[DFT-r2SCAN] FeCo6Ge (P-6m2, No. 187): magnetic moment per atom = 1.59 Bohr magnetons per atom